Calculated properties

Crystal; Space group; Functional; Formation energy from the elements [eV/atom]
cubic intermetallic Ni2AuIn; F-43m; r2SCAN; 0.03